First-principles data

Within PET-OMat-S (machine-learned potential), Ca1 Cd2 Te5 Zn2 [Imm2, #44] is found to have a lowest optical phonon frequency at Γ (imaginary shown as negative) of 17.74 cm^-1.
Within PBEsol, Si4Ge3Sn [Cm] (-3% biaxial strain in the (001) plane) is found to have a lowest optical phonon frequency at Γ (imaginary shown as negative) of -34.70 cm^-1.